Computed values

[r²SCAN] B33 HfPt (Cmcm, #63) (remark: without LO-TO splitting): maximum zone-center phonon frequency (no LO-TO splitting) = 157 cm⁻¹
[r²SCAN] AsCsF₄ (P2₁, #4): specific heat cv at 298 K = 0.460 kJ/(kg K)